Computed values

Au2InGa2 [#194] by AM05 → density of states within about 0.4 eV of the Fermi level 0.342 states/eV per atom
Si4GeC3 [#215] by DFT-PBEsol (remark: doubtful) → density of states within about 0.4 eV of the Fermi level 0.126 states/eV per atom